According to r2SCAN+rVV10, RbPaSe3 [R-3m] has a ρ_calc of 5.32 g/cc, an energy relative to the most stable decomposition products of 43 meV/atom and a crystal binding energy relative to isolated atoms of 4.71 eV per atom.
According to PBE, rubidium aluminate (RbAlO2) [Fd-3m, cubic] has a ρ_calc of 3.59 g/cc, an energy relative to the most stable decomposition products of 17 meV/atom and a crystal binding energy relative to isolated atoms of 5.10 eV per atom.
At the r2SCAN+rVV10 level, KNiTe3 [P6_3/mmc, hexagonal] shows a ρ_calc of 5.28 g/cc, an energy relative to the most stable decomposition products of 160 meV/atom, a crystal binding energy relative to isolated atoms of 3.06 eV per atom and a Fermi-level density of states of 0.20 per eV per atom.
According to r2SCAN, h-ZrRuAs has a ρ_calc of 9.02 g/cc, an energy relative to the most stable decomposition products of 7 meV/atom, a crystal binding energy relative to isolated atoms of 5.90 eV per atom and a Fermi-level density of states of 0.79 per eV per atom.
At the r2SCAN level, MnRu2Ga2Ge2 [I4_1, tetragonal] shows a ρ_calc of 7.69 g/cc, an energy relative to the most stable decomposition products of 205 meV/atom, a crystal binding energy relative to isolated atoms of 4.32 eV per atom and a Fermi-level density of states of 0.17 per eV per atom.
At the r2SCAN level, EuSbO4 [C2/c] shows a ρ_calc of 7.40 g/cc and a crystal binding energy relative to isolated atoms of 4.92 eV per atom.
According to PBE, ScMn2P2 [I4/mmm, tetragonal] has a ρ_calc of 5.37 g/cc, an energy relative to the most stable decomposition products of 42 meV/atom, a crystal binding energy relative to isolated atoms of 4.67 eV per atom and a Fermi-level density of states of 0.53 per eV per atom.
According to r2SCAN, MnCoP2 [Pmn21] has a ρ_calc of 6.44 g/cc, an energy relative to the most stable decomposition products of 70 meV/atom, a crystal binding energy relative to isolated atoms of 4.20 eV per atom and a Fermi-level density of states of 0.19 per eV per atom.
At the r2SCAN level, Ba2HoOsO6 [Fm-3m] shows a ρ_calc of 8.28 g/cc and an energy relative to the most stable decomposition products of -100 meV/atom.
According to r2SCAN+U, NiCoO(PO4) [C2/c, monoclinic] has a ρ_calc of 4.49 g/cc.
At the r2SCAN level, GdTl4SbTe2 [I4/mcm] shows a ρ_calc of 8.81 g/cc, a crystal binding energy relative to isolated atoms of 2.97 eV per atom and a Fermi-level density of states of 0.04 per eV per atom.
At the r2SCAN level, Cs2PbTa2O7 [Fmm2, orthorhombic] shows a ρ_calc of 7.97 g/cc, an energy relative to the most stable decomposition products of 19 meV/atom and a crystal binding energy relative to isolated atoms of 5.90 eV per atom.
According to PBE, TaMnCo2Sb2 [I-42d] has a ρ_calc of 9.53 g/cc, a crystal binding energy relative to isolated atoms of 4.79 eV per atom and a Fermi-level density of states of 0.41 per eV per atom.
At the r2SCAN level, ThPdGe [P6_3mc, hexagonal] shows a ρ_calc of 10.47 g/cc, a crystal binding energy relative to isolated atoms of 5.64 eV per atom and a Fermi-level density of states of 0.144 per eV per atom.
According to r2SCAN, RhVO4 [P2/c] has a ρ_calc of 6.11 g/cc, an energy relative to the most stable decomposition products of 33 meV/atom and a crystal binding energy relative to isolated atoms of 5.40 eV per atom.
At the r2SCAN level, KCuNiF6 [P4/nmm, tetragonal] shows a ρ_calc of 3.97 g/cc, a crystal binding energy relative to isolated atoms of 3.84 eV per atom and a Fermi-level density of states of 0.148 per eV per atom.
At the PBE level, Li2YNiAl2 [Cmcm, orthorhombic] shows a ρ_calc of 3.13 g/cc, an energy relative to the most stable decomposition products of 86 meV/atom, a crystal binding energy relative to isolated atoms of 3.52 eV per atom and a Fermi-level density of states of 0.62 per eV per atom.
According to r2SCAN, Mn2Ni4GaGe [C2/m, monoclinic] has a ρ_calc of 8.44 g/cc, an energy relative to the most stable decomposition products of 1 meV/atom, a crystal binding energy relative to isolated atoms of 4.32 eV per atom and a Fermi-level density of states of 0.36 per eV per atom.
At the r2SCAN level, BaCu3O4 [Cmmm, orthorhombic] shows a ρ_calc of 5.44 g/cc, an energy relative to the most stable decomposition products of -4 meV/atom and a crystal binding energy relative to isolated atoms of 4.44 eV per atom.
At the r2SCAN+rVV10 level, Tl2LaLuO4 [P2/m, monoclinic] shows a ρ_calc of 9.17 g/cc, an energy relative to the most stable decomposition products of 66 meV/atom and a crystal binding energy relative to isolated atoms of 5.71 eV per atom.
At the r2SCAN level, ZnNi(CN)2 [P3m1, trigonal] shows a ρ_calc of 4.12 g/cc, an energy relative to the most stable decomposition products of 481 meV/atom and a crystal binding energy relative to isolated atoms of 4.79 eV per atom.
According to PBE, Mn3Cu3GeAs2 [P-62m, hexagonal] has a ρ_calc of 7.34 g/cc, an energy relative to the most stable decomposition products of 126 meV/atom, a crystal binding energy relative to isolated atoms of 3.56 eV per atom and a Fermi-level density of states of 0.35 per eV per atom.
According to r2SCAN+rVV10, Mn4SiTe2 [P4/nmm] has a ρ_calc of 5.17 g/cc and a crystal binding energy relative to isolated atoms of 3.75 eV per atom.
At the r2SCAN+U level, Fe(SO4)F2 [P4/n, tetragonal] shows a ρ_calc of 2.63 g/cc.